[DFT (PBE)] CrV3CN3 (P-6m2), no spin: average volume per atom = 9 Å³ per atom
[r2SCAN meta-GGA] KNa2AuO2 (Pnnm): enthalpy of formation = -1.2 eV per atom
[r2SCAN+rVV10] InTaI6 (P-31c): net magnetic moment μ = 0.0 μ_B/atom
[r2SCAN meta-GGA] ThFe2CAs (Cmcm): enthalpy of formation = -0.5 eV per atom
[r2SCAN meta-GGA] K3Fe4S6 (C2/m): D_calc = 3.02 g/cm3, ΔE vs. competing phases = 1 meV per atom, cohesive energy = 3.97 eV per atom
[r2SCAN meta-GGA] half-Heusler HfPdSn (F-43m): Bader charge on Pd = -1.53 e
[DFT (PBE)] AgSbF6 (Fm-3m): calculated Eg^dir = 1.63 eV
[r2SCAN meta-GGA] Pb3Hg2S5 (Cmcm): D_calc = 7.32 g/cm3, ΔE vs. competing phases = 20 meV per atom, cohesive energy = 2.89 eV per atom
[HSE06 hybrid DFT] CsTl3Br4 (R-3m): calculated Eg^dir = 3.54 eV
[r2SCAN+U] KCr2F6 (C2/c): maximum local moment m_max = 3.09 μB, saturation magnetic polarisation Js = 0.00 T, min(E_non-FM) − EFM = -5 meV per magnetic atom
[r2SCAN+rVV10] Cs2MoI3Br3 (Amm2): net magnetic moment μ = 0.0 μ_B/atom
[r2SCAN meta-GGA] KHgP (P-6m2): average volume per atom = 28 Å³ per atom
[the learned potential PET-OMat] Cs2Sm4O7 (R32): MLIP energy of the lowest competing structure found relative to the crystal (both relaxed with the same MLIP) = -157 meV per atom
[r2SCANh] Ra2HgWO6 (Fm-3m): net magnetic moment μ = 0.0 μ_B/atom
[r2SCAN meta-GGA] YPtAs (F-43m): enthalpy of formation = -1.3 eV per atom
[r2SCAN meta-GGA] Co3H (P6_3/mmc): net magnetic moment μ = 1.3 μ_B/atom
[r2SCAN meta-GGA] AlF3 (Pm-3m): enthalpy of formation = -3.9 eV per atom [experiment: AlF3 (hexagonal, R-3c): formation enthalpy = -1510.4 kJ/mol (298 K)]
[r2SCAN meta-GGA] TaNbCN (R3m): D_calc = 11.24 g/cm3, cohesive energy = 7.61 eV per atom, DOS at the Fermi level = 0.40 per eV per atom
[DFT (PBE)] Ce3InN (Pm-3m): average volume per atom = 24 Å³ per atom
[DFT (PBE)] Sc2OsB2 (P4/mbm): average volume per atom = 13 Å³ per atom
[r2SCAN meta-GGA] Co2Be3 (P-3m1), no spin: modulus of elasticity in shear = 46 GPa, Young modulus = 126 GPa
[r2SCAN+rVV10] FeNbTe2 (P3m1): D_calc = 6.83 g/cm3, ΔE vs. competing phases = 109 meV per atom, cohesive energy = 4.48 eV per atom, DOS at the Fermi level = 0.17 per eV per atom
[r2SCAN meta-GGA] Be3CH2 (P-62m): average volume per atom = 7 Å³ per atom
[r2SCAN meta-GGA] K2TcO3 (C2/m): average volume per atom = 14 Å³ per atom